Computed values

## LaHfAs [P4/nmm, tetragonal]
HSE06 results
calculated band gap: 0.0 eV

## Mg₄PdTl [I422, tetragonal]
HSE06 results
calculated band gap: 0.0 eV

## TiSeHI [Cm, monoclinic]
HSE06+D3 results
volume: 18 Å³ per atom

## rock-salt CaO [Fm3̄m, cubic], shear strain of +5.4% between the [110] and [001] directions
HSE06+BSE results
refractive index at 589 nm with excitons: 2.058
measured: unstrained CaO (Fm-3m): refractive index 1.837 (single crystal, at 589 nm, 298 K)

## HfZrGe₂O₈ [Cm, monoclinic], pressure: 15 GPa
r²SCANh+SOC results
volume: 11 Å³ per atom

## B2 MnPd, biaxial ε∥ = +2.4%, (001) plane
SCAN results
remark: not the ground state
density of states within about 0.2 eV of the Fermi level: 0.362 states/eV per atom
spin polarisation near the Fermi level: -31.01 %
largest spin moment on one atom: 4.154 μB
measured: unstrained MnPd (CuAuI type, P4/mmm): ordered moment 4.4 μB (for Mn, 298 K, neutron diffraction)

## AgAuZnGeTe4 [I-4]
LDA results
remark: without LO-TO splitting
highest zone-center phonon frequency: 215 cm⁻¹

## Mg₂Al₂S₂Se₃ [P3̄m1, trigonal]
MGGAC results
calculated band gap: 2.6 eV